Computed values

compound & space group & functional & cell volume per atom [Å^3/atom] \\
\hline
Hf1 S1 Te1 & #216 & HSE06 hybrid DFT & 28.3 \\